monolayer CuYP2Se6 with a CuInP2S6-type structure, P up, relaxed from a polar starting geometry by LDA (remark: the same calculation in r2SCAN+rVV10 missed its lab check; another form is lower than the polar one) => height of the mobile cation above the mid-plane of the layer 1.115 Å